DFT results

formula & symmetry & system & theory & interatomic distance d_Si–N from the defect Si, averaged over 4 adjacent N atoms [Å] & interatomic distance d_Be–N from the defect Be, averaged over 4 adjacent N atoms [Å] \\
\hline
BN & F-43m & Be on B's site next to Si on B's site, charge 0, Cs symmetry & HSE06 at r²SCAN's lattice & 1.680 & 1.647 \\